LAK on r2SCAN geometries predicts that an In atom (neighbours O at 2.04, 2.09, 2.11, 2.15 and 2.32 Å; nearest metal Zn at 3.16 Å; 5.11 Å from the defect) at an O vacancy (charge +1; the missing O was bonded to 3 In and 1 Zn; nearest metals Zn at 1.7 Å, In at 2.1 Å, In at 2.4 Å, In at 2.7 Å and In at 3.4 Å) in amorphous multicomponent oxide with In, Ga and Zn cations in a mole ratio of 3:1:2 (remark: a learned potential made the glass; it may ionize in a larger cell; this form is never the stable one in HSE06) has a s-like net spin within the atom's PAW radius of 0.003 electrons, a np↑ − np↓ within the atomic PAW sphere of 0.001 electrons and a d spin density integrated over the atom's PAW sphere of 0.000 electrons.
rev-vdW-DF2 predicts that an adlayer of atomic C on Al-terminated Al3Ti(110) (1.4 nm² cell) (remark: not checked against measurements; the surface itself rearranges; at best metastable in rev-vdW-DF2; lies above a mixture of thinner and denser layers in rev-vdW-DF2) has an average formation energy per adsorbate with respect to CH₄ and H₂ gases, 6.4 adsorbates/nm² of 1.90 eV.
r2SCAN+rVV10 predicts that the band of the bend of OH bonded to two Al (mixed with the bend of CH bonded to two C and Hf; the 2nd highest in wavenumber of 4 such; 2 modes per cell) at the reacting site after the step O-H* + Hf(MeCp)2Me(OMe) → O-Hf(MeCp)2(OMe)* + CH4 on α-Al₂O₃(0001) (hydroxylated, bridging OH: 15.3 nm⁻²) (in-plane cell area of 1.4 nm²) (remark: the product may have lower forms) has an assigned motion's contribution to the vibrational band of 62 %.
r2SCAN+rVV10 gives rutile-structured TiO₂ with 2 bismuth substituted for titanium and 1 missing oxygen atom per 16 formula units (most stable ordering identified (Cm), optimized at zero stress) (remark: not checked against measurements; the rutile cell can't hold a distortion that may lower it) a mean distance between bismuth and its coordinating neighbours of 2.202 angstrom, a minimum first-shell bond length R_min of Bi of 2.119 angstrom, an effective number of neighbours coordinating bismuth of 4.9, a largest Bi displacement magnitude u_max from ideal positions of 0.22 angstrom, a mean distance between titanium and its coordinating neighbours of 1.950 angstrom and a minimum first-shell bond length R_min of Ti of 1.744 angstrom.
RPA on r2SCAN's orbitals predicts that Li_i in Si-rich a-SiN:H with 13 at.% H (charge: +1, configurational average over supercells) (remark: not checked against measurements; the glass is a bond-switching model; from 1 of 2 cells) has a Δ(migration barrier) vs r2SCAN, 10 Å from the lowest-energy site of 0.02 eV.
r2SCAN-D4//ωB97X-D3(BJ) gives gaseous AsCl2(OtBu) (name: (tert-butoxy)dichloroarsine) (remark: not checked against measurements; the ion is at best metastable) an adiabatic ionisation potential (AIP) of 9.26 eV.
ωB97M-V//ωB97X-D3(BJ) gives the gas-phase DEA reaction CuI₂ + e⁻ → CuI⁻ + I (remark: not checked against measurements; the double hybrid and the other functionals disagree) a thermodynamic energy threshold E_thr at 0 K of 0.15 eV.
r2SCAN+rVV10 predicts that barium-doped Hf₀.₅Zr₀.₅O₂, monoclinic P21/c polymorph, 6.25% cation-site substitution, 3.12% of O sites vacant as compensation (σ = 0, single SQS configuration, Hf₁₅Zr₁₅Ba₂O₆₂) has a β of 98.4 ° and a V per cation of 35.04 Å3.
HSE06 on r2SCAN geometries gives an O atom (of a hydroxyl; neighbours Ga at 1.96 Å (which has 4 O), In at 2.20 Å (6 O), In at 2.49 Å (6 O); H at 0.982 Å; 0.98 Å from the defect) at interstitial H (charge +1; as a hydroxyl; nearest metals Zn at 2.4 Å, Ga at 2.5 Å, Ga at 2.6 Å, In at 2.8 Å and In at 3.0 Å) in amorphous InGaZnO4 of low density (4.75 g/cm³) (remark: such values missed their lab check; a learned potential made the glass; includes a lasting rearrangement of the glass) a C_Q(¹⁷O) of -5.24 MHz and a quadrupolar asymmetry parameter ηQ of 0.72.
binary-encounter-Bethe (BEB) theory on Hartree-Fock orbitals with an ωB97M-V threshold gives gaseous c-C4H6F2 (name: 1,1-difluorocyclobutane) (remark: not checked against measurements) a total electron-impact ionization cross section at 12 eV of 0.0540 Å², a total electron-impact ionization cross section at 15 eV of 0.537 Å², a total electron-impact ionization cross section at 20 eV of 2.15 Å², a total electron-impact ionization cross section at 30 eV of 5.49 Å², a total electron-impact ionization cross section at 50 eV of 8.91 Å² and a total electron-impact ionization cross section at 70 eV of 10.1 Å².
transition-state theory on rev-vdW-DF2//r2SCAN+rVV10 gives (1-ethyl-1,4-cyclohexadiene)(ethylbenzene)ruthenium adsorbed on a full inhibitor layer of 3-hexyne (bound by hexyne → C6H9* + ½ H2; 3.2 per nm²), less one molecule per cell, on pristine Ru(0001) (surface cell area 1.57 nm², p = 10 Pa) (remark: not checked against measurements; with estimated vibrations) a log10 of the fractional coverage of physisorbed or chemisorbed intact molecules in equilibrium with the gas at 250 °C, not counting reactions of -10.5.
scalar-relativistic r2SCAN gives an isolated pair of neutral Mg and Xe atoms (lowest electronic state found, spin-unrestricted) a S² expectation value at an internuclear distance of 0.2 Å of 0.00, a S² expectation value at an internuclear distance of 0.25 Å of 0.00, a S² expectation value at an internuclear distance of 0.3 Å of 0.00, a S² expectation value at an internuclear distance of 0.35 Å of 0.00, a S² expectation value at an internuclear distance of 0.4 Å of 2.01 and a S² expectation value at an internuclear distance of 0.45 Å of 6.01.
r2SCAN+rVV10//rev-vdW-DF2 predicts that an atomic oxygen overlayer on ZrSi₂(021) (Si termination, c < a < b) (in-plane cell area 0.92 nm²) (remark: not checked against measurements; the surface itself rearranges; lies above a mixture of thinner and denser layers in rev-vdW-DF2) has an integral formation energy per adsorbate at 6.6 nm⁻², referred to gaseous O₂ of -3.83 eV, an integral formation energy per adsorbate at 8.7 nm⁻², referred to gaseous O₂ of -3.79 eV, an integral formation energy per adsorbate at 10.9 nm⁻², referred to gaseous O₂ of -3.86 eV and an integral formation energy per adsorbate at 13.1 nm⁻², referred to gaseous O₂ of -3.90 eV.
r2SCAN+rVV10//rev-vdW-DF2 predicts that the bond scission of adsorbed CH₂NH that gives CHNH* and H* on platinum (111) (remark: the same calculation in rev-vdW-DF2 missed its lab check) has an ETS − EIS, with the adsorbed reactant as initial state of 0.76 eV and an ETS relative to the gas-phase reactant of -1.15 eV.
ωB97X-D3(BJ) predicts that gaseous Si(allyl)(OMe)3 (name: (allyl)trimethoxysilane) has a zero-point vibrational energy (ZPVE) of 5.463 eV.
transition-state theory on rev-vdW-DF2//r2SCAN+rVV10 gives the reaction OH* + BuNH2 → C4H10N* + H2O (BuNH2 = butylamine) on a-HfO₂ with an OH site density of 6.7 sites/nm² (surface cell area 1.19 nm², p = 10 Pa) (remark: not checked against measurements; one patch of a glass that a learned potential made) an Arrhenius activation energy for desorption of the gaseous product at 250 °C of 0.76 eV and a log10 k_des (k_des in s⁻¹) for the gaseous product at 250 °C of 9.4.
r2SCAN+rVV10//rev-vdW-DF2 predicts that Co(CH3CH(CH3)NC(CH3)NC(CH3)CH3)(iPr-amd) adsorbed on Co/Si-terminated CoSi(100) (iPr-amd: N,N'-diisopropylacetamidinate) (remark: the same calculation in rev-vdW-DF2 missed its lab check; some starts fell apart, so it may be short-lived; the slab's lower magnetic state isn't used) has an E_form using solid Co and CH₄, NH₃ and H₂ gases as references of 13.31 eV.
ωB97X-D3(BJ) gives gaseous InF2Br⁺ (doublet, cation of: bromodifluoroindium) a Hirshfeld charge of the indium atom of 1.07 e, a Hirshfeld (stockholder) charge of each F atom of -0.25 e, a Hirshfeld charge of the bromine atom of 0.42 e, a net Hirshfeld spin population at the In site of 0.02, a Hirshfeld spin population on each F atom of 0.00 and a net Hirshfeld spin population at the Br site of 0.98.
r2SCAN gives the potassium interstitial in α-quartz SiO₂ (total magnetic moment 1 μB for q = 0 and 0 μB for q = -1, metastable configuration at q = -1) (remark: one charge is never the lowest (negative U); this method missed its lab check) an acceptor ionization energy (−1/0) of 6.21 eV and a (−1/0) defect level below the bottom of the conduction band of 0.40 eV.
B2GP-PLYP-D3(BJ)//ωB97X-D3(BJ) predicts that the gas-phase dissociative electron attachment e⁻ + MoCl5(NMe3) → MoCl4(NMe3) + Cl⁻ (remark: not checked against measurements) has a thermodynamic energy threshold E_thr at 0 K of -1.76 eV.
PBE0-D3(BJ)/SMD//B3LYP-D4 gives NH₃-induced Ti–N bond rupture in the oxidized titanium nitride surface model Ti(OH)₃-NHTi(OH)₃ under aqueous conditions (3 extra explicit H2O, [etchant] = 1 M, incoming ligand coordinates to the metal first) (remark: this method missed its lab check; includes the metal's uptake of water; the metal may hold too few waters; forms with a further bridge, which can be much lower, were left out) a Gibbs free energy of the reactant complex relative to the separated reactants at 25 °C of -29.1 kJ mol⁻¹, a free energy of the Ti–N bond-forming transition state TS1 relative to the isolated reactants at 25 °C of 13.7 kJ mol⁻¹, a Gibbs energy with respect to the infinitely separated reactants of the intermediate with the bond intact and a new group other than water coordinated to the metal at 25 °C of -18.8 kJ mol⁻¹, a Gibbs free energy of TS2 (Ti–N bond cleavage) relative to the separated reactants at 25 °C of 1.5 kJ mol⁻¹ and a relative Gibbs energy of the post-reaction complex (25 °C, separated reactants as zero) of -62.2 kJ mol⁻¹.
r2SCAN+rVV10 gives AlN (wurtzite), Si content 18.8% of cation sites, compensating cation vacancies 6.25% of cation sites (σ = 0, single SQS configuration, Al₃₆Si₉N₄₈) (remark: not checked against measurements) a lattice parameter a of 3.075 angstrom and a c of 4.941 angstrom.
rev-vdW-DF2 on r2SCAN+rVV10 geometries predicts that one NH3 molecule in amorphous Si4O5N2 (at one cell's bottleneck, in a ring of 7 Si, 3 N and 4 O atoms, centred 2.03 Å from the nearest atom of the undisturbed glass, closest contact H to O 1.94 Å) (remark: not checked against measurements; a learned potential made the glass; a lower path may be missing) has a gas permeation barrier, taken as the maximum insertion energy along the easiest path through the glass with respect to the free gas of 1.53 eV and a diffusion energy barrier ΔE_diff (top of the easiest pathway through the glass, with the lowest-energy site as zero) of 2.27 eV.
r2SCAN+rVV10 gives MeSO3H adsorbed on bare W(110) (coverage 0.88 × 10¹⁴ cm⁻², molecular state) (remark: at best metastable, as a reacted form is lower in r2SCAN+rVV10) an energy cost of deforming the surface to its adsorbed geometry of 0.15 eV, a molecular deformation energy on adsorption of 0.29 eV, an interaction energy of the deformed adsorbate and surface of -1.64 eV and a nonlocal correlation contribution to the adsorption energy (dispersion) of -0.37 eV.